Calculated properties

Calculations on the (001) surface of Sc2TaNbO8 (space group Immm) (10.3 Å film) with PBE (remark: doubtful: it includes the strain energy of another functional's geometry) yield a surface energy of 0.4 J/m2. With LDA, we obtain for the (010) surface of monoclinic ZrO2 (space group P21/c) (10.4 Å film) a surface energy of 2.8 J/m2. When ZrO2 (monoclinic, P21/c) is measured, the mean surface energy is 3.4 J/m² (surface enthalpy, anhydrous surface, averaged over facets, calorimetry on nanoparticles). Calculations on a (11-20) slab of lanthanum yttrium oxide (space group P3m1) (film thickness 7.6 Å) with LDA yield an electron affinity of 1.5 eV. Calculations on GaIn3Se3S (space group Cm) with HSE06@PBE yield a calculated band gap of 1.2 eV. Calculations on Sn2ZnMgO6 (space group R3) with PBEsol yield a lattice constant a of 5.290 Å and a lattice constant c of 14.09 Å. Calculations on NbHfGe4 (space group F222) with PET-OMat-S (machine-learned potential) yield a volume of 17 Å³/atom. Calculations on substitutional Ga on the Si site (GaSi) in NbSiC2 (space group P63mc) (25% Ga substitution) with PBE yield a density of states within about 0.4 eV of the Fermi level of 0.334 states/eV per atom. Calculations on Ce substituting for Si (site 1 of 2) in alpha-Si3N4 (space group P31c) (1 in 12) with MACE-MPA-0+D3(BJ) (machine-learned potential) yield a substitution energy of 2.7 eV. With SevenNet-0 (machine-learned potential), we obtain for ZnCdO2 (space group P3m1) a volume of 15 Å³/atom. Calculations on the neutral F vacancy (VF) in chromium(III) fluoride (space group R-3c) (periodic cell with 32 atoms) with PBE yield a net spin moment of the cell of 25 μB and a largest spin moment on one atom of 3.474 μB. With AM05, we obtain for a (0001) slab of Bi3Na (space group P63/mmc) (film thickness 8.4 Å) a work function of 3.5 eV. Calculations on a (100) slab of MnCaSi (space group P4/nmm) (film thickness 7.8 Å) with LDA yield a work function of 3.4 eV. With WC, we obtain for the (110) surface of B2 ScCd (space group Pm-3m) (9.9 Å film) (remark: doubtful: it includes the strain energy of another functional's geometry) a surface energy of 1.3 J/m2. With PBE+D3(BJ), we obtain for a two-dimensional (2D) nanosheet of PtHfSe3Te (space group Pm) (1 monolayer) (remark: doubtful) a density of states within about 0.2 eV of the Fermi level of 0.162 states/eV per atom. With r2SCAN+rVV10, we obtain for Al3GaPSb2As (space group Pm) (remark: doubtful: it includes the strain energy of another functional's geometry) a formation energy of -0.4 eV/atom. With PBE, we obtain for a (010) slab of MoW3 (space group Cmmm) (film thickness 6.7 Å) (remark: doubtful) a density of states within about 0.2 eV of the Fermi level of 0.836 states/eV per atom. With SevenNet-0+D3(BJ) (machine-learned potential), we obtain for AlIn2Sc3N6 (space group C2/m) a lowest optical phonon at the zone centre (negative if imaginary) of 106.2 cm⁻¹. With RPBE, we obtain for hafnium silicate (space group F-43m) a calculated smallest direct gap of 4.749 eV. Calculations on the neutral K vacancy (VK) (site 1 of 2) in K2O6BrCl (space group R3m) (periodic cell with 70 atoms) with r2SCAN+rVV10 (remark: doubtful: the moment doesn't fit the electron count, so bands are partly filled on this k-mesh) yield a net spin moment of the cell of 0.748 μB and a largest spin moment on one atom of 0.018 μB. With PBEsol, we obtain for a (100) slab of InSc2YN4 (space group I-4m2) (film thickness 9.3 Å) an ionization potential of 3.8 eV. Calculations on the neutral Si vacancy (VSi) (site 2 of 2) in silicon diphosphide (space group Pbam) (periodic cell with 48 atoms) with PBE+D3(BJ) yield a mean outward shift of the defect site's first shell of neighbours of -0.602 Å and a largest shift of a host atom of 2.152 Å. Calculations on a two-dimensional (2D) nanosheet of 1T-tantalum disulfide (space group P-3m1) (2L) with LDA yield a density of states within about 0.2 eV of the Fermi level of 0.482 states/eV per atom. With PET-OMat-S (machine-learned potential), we obtain for a (110) slab of Cr2Nb2CN (space group P4mm) (film thickness 8.6 Å) a surface energy of 1.6 J/m2. With HSE06@PBE, we obtain for hafnium tetrachloride (space group P2/c) a calculated band gap of 5.5 eV.